Computed values

Task: estimate the SCAN+rVV10 result for Ta replacing Pd in L12 PdCu3 (site fraction 1/8).
Answer: DOS near E_F (about ±0.4 eV) 0.398 states/eV per atom

Task: estimate the r2SCAN result for a neutral Au vacancy (site 1 of 2) in MgAu6In (P-6m2) (24-atom cell).
Answer: DOS near E_F (about ±0.4 eV) 0.324 states/eV per atom

Task: estimate the rVV10 result for TiGaO3 (R3c).
Answer: DOS near E_F (about ±0.4 eV) 0.580 states/eV per atom, spin polarization near the Fermi level 91.83 % and max. atomic spin moment m_s 0.884 μ_B

Q: What does PBEsol+SOC give for Co substituting for Rh (12-fold site) in Rh3Al (P4/mbm) (1 in 24)?
A: The DOS near E_F (about ±0.4 eV) is 0.926 states/eV per atom, the net μ_spin per cell is 1.237 μ_B, the max. atomic spin moment m_s is 1.235 μ_B and the magnitude of the largest atomic orbital magnetic moment is 0.110 μ_B.

Task: estimate the r2SCAN result for Pt replacing Ag (site 1 of 3) in Ba2Ag4Zn3Ga (C222) (site fraction 1/12).
Answer: DOS near E_F (about ±0.4 eV) 0.470 states/eV per atom

Task: estimate the HSE06 result for In replacing Zn in Hf3Pd3Zn2 (P63/mcm) (site fraction 1/8) (remark: doubtful: the average over energy may be far from the value at the Fermi level itself, and can even change the other way).
Answer: DOS near E_F (about ±0.4 eV) 0.492 states/eV per atom

Task: estimate the HISS result for a neutral missing Ge atom (site 2 of 2) in Zr2Ge (P31m) (cell size N_atoms = 27).
Answer: DOS near E_F (about ±0.4 eV) 0.449 states/eV per atom

Task: estimate the r2SCAN result for Sc8Rh4Co2NiPd (P2/m).
Answer: DOS near E_F (about ±0.4 eV) 0.556 states/eV per atom and Sc4Rh2CoPd–Sc4Rh2CoNi mixing energy (R-3m endmembers as reference) 0.093 meV per atom

Q: What does optB86b-vdW give for Y4SeS2 (R-3m)?
A: The DOS near E_F (about ±0.4 eV) is 0.596 states/eV per atom.

Q: What does r2SCAN give for a neutral missing Ti atom (site 1 of 2) in BaTi4S8 (R-3m) (cell size N_atoms = 26)?
A: The DOS near E_F (about ±0.4 eV) is 0.434 states/eV per atom.

Q: What does HSE12s give for Sc4RhPd2In (R-3m)?
A: The DOS near E_F (about ±0.4 eV) is 0.436 states/eV per atom.

Q: What does optB88-vdW give for the neutral Cu self-interstitial in La2Ir4CuGa3 (P-4m2) (cell size N_atoms = 30) (remark: doubtful: the average over energy may be far from the value at the Fermi level itself, and can even change the other way)?
A: The DOS near E_F (about ±0.4 eV) is 0.427 states/eV per atom.

Task: estimate the PBEsol result for Cs2VCl4Br2 (I4/mmm).
Answer: DOS near E_F (about ±0.4 eV) 0.453 states/eV per atom, spin polarization near the Fermi level 99.18 % and max. atomic spin moment m_s 0.978 μ_B

Q: What does r2SCAN give for Cs2MoBr6 (Fm-3m)?
A: The DOS near E_F (about ±0.4 eV) is 0.430 states/eV per atom, the spin polarization near the Fermi level is 99.87 % and the max. atomic spin moment m_s is 1.707 μ_B.

Task: estimate the BEEF-vdW result for a neutral Al-on-Ni antisite (6-fold site) in Ni2CuAl5 (R3m) (cell size N_atoms = 32).
Answer: DOS near E_F (about ±0.4 eV) 0.443 states/eV per atom

Task: estimate the r2SCAN+D3(BJ)-ATM result for Hf2TaSSe5 (P3m1).
Answer: DOS near E_F (about ±0.4 eV) 0.254 states/eV per atom

Task: estimate the PBEsol result for a neutral missing Ge atom (next to 5 Ge, 3 Nb and 2 Ta) in TaNbGe4 (C2/m) (cell size N_atoms = 48).
Answer: DOS near E_F (about ±0.4 eV) 0.392 states/eV per atom

Task: estimate the PBEsol result for Ga4Al2PSb5 (Cm).
Answer: DOS near E_F (about ±0.4 eV) 0.062 states/eV per atom

Q: What does HSE06 give for Ti3Pd4Al (Pmma)?
A: The DOS near E_F (about ±0.4 eV) is 0.486 states/eV per atom, the spin polarization near the Fermi level is 27.50 % and the max. atomic spin moment m_s is 1.034 μ_B.

Q: What does TM give for Ni2Al (Pnma)?
A: The DOS near E_F (about ±0.4 eV) is 0.627 states/eV per atom.

Task: estimate the HSE06 result for Cu replacing Ir in IrIn6 (P4/mmm) (site fraction 1/4).
Answer: DOS near E_F (about ±0.4 eV) 0.411 states/eV per atom

Q: What does HSE06 give for Cu replacing Pd in Pd2AuAl (P4/mmm) (site fraction 1/16)?
A: The DOS near E_F (about ±0.4 eV) is 0.259 states/eV per atom.

Q: What does PBEsol give for a neutral Fe-on-B antisite in tetragonal diiron boride (cell size N_atoms = 24)?
A: The DOS near E_F (about ±0.4 eV) is 0.993 states/eV per atom, the spin polarization near the Fermi level is 1.73 %, the net μ_spin per cell is 24.24 μ_B and the max. atomic spin moment m_s is 1.658 μ_B.

Task: estimate the PBEsol result for Cu6Ag4ZnCd (Amm2).
Answer: DOS near E_F (about ±0.4 eV) 0.286 states/eV per atom